{"formula": "Bi7Ru16VO48", "sg": "P-31m", "xc": "r2SCAN", "net moment [μB/atom]": 0.0}
{"formula": "Ba2Ge5O18Si3", "sg": "P-6", "xc": "r2SCAN", "net moment [μB/atom]": 0.0}
{"formula": "antimony oxysulfide (Sb2OS2)", "sg": "P-1", "xc": "HSE06+D3", "net moment [μB/atom]": 0.0}
{"formula": "cubic barium fluoride", "xc": "HSE06", "net moment [μB/atom]": 0.0}
{"formula": "BiSc2Te", "sg": "P-6m2", "xc": "r2SCAN+rVV10", "net moment [μB/atom]": 0.0}
{"formula": "Sc2Nb3Ge3", "sg": "Amm2", "xc": "r2SCAN", "net moment [μB/atom]": 0.0}
{"formula": "BiDyRh", "sg": "P-62m", "xc": "r2SCAN", "remark": "4f moments left out", "net moment [μB/atom]": 0.0}
{"formula": "Ca3Ge3Zn2", "sg": "Cmcm", "xc": "r2SCAN", "net moment [μB/atom]": 0.0}
{"formula": "Ag2PtY3", "sg": "P-3m1", "xc": "r2SCAN", "net moment [μB/atom]": 0.0}
{"formula": "YSc4O", "sg": "Cmcm", "xc": "r2SCAN", "net moment [μB/atom]": 0.0}
{"formula": "N2SiZr4", "sg": "Cmcm", "xc": "PBEsol", "net moment [μB/atom]": 0.0}
{"formula": "CdCu2S3SeSi", "sg": "Cm", "xc": "r2SCAN", "net moment [μB/atom]": 0.0}
{"formula": "CGaZr2 MAX phase", "xc": "LDA", "net moment [μB/atom]": 0.0}
{"formula": "AlN2Zr3", "sg": "P63/mmc", "xc": "r2SCAN", "net moment [μB/atom]": 0.0}
{"formula": "Bi8In4Nb3O28Tc", "sg": "P1", "xc": "r2SCAN", "remark": "the magnetic order is undecided", "net moment [μB/atom]": 0.0}
{"formula": "S4SnSr2", "sg": "Ama2", "xc": "r2SCAN+rVV10", "net moment [μB/atom]": 0.0}
{"formula": "In2Se2S", "sg": "R3m", "xc": "r2SCAN", "net moment [μB/atom]": 0.0}
{"formula": "rock salt yttrium monosulfide", "sg": "Fm-3m", "xc": "r2SCAN", "net moment [μB/atom]": 0.0}
{"formula": "Zr7TaC8", "sg": "Fm-3m", "xc": "r2SCAN", "net moment [μB/atom]": 0.0}
{"formula": "AgGaTe3Zn", "sg": "Cc", "xc": "r2SCAN+rVV10", "net moment [μB/atom]": 0.0}
{"formula": "MgPt2Sc3", "sg": "P-3m1", "xc": "r2SCAN", "net moment [μB/atom]": 0.0}
{"formula": "AsCa3P", "sg": "P21/c", "xc": "r2SCAN+rVV10", "net moment [μB/atom]": 0.0}
{"formula": "CaZn2Al2", "sg": "I4/mmm", "xc": "r2SCAN+rVV10", "net moment [μB/atom]": 0.0}
{"formula": "Hf5Ir3", "sg": "P63/mcm", "xc": "r2SCAN", "net moment [μB/atom]": 0.0}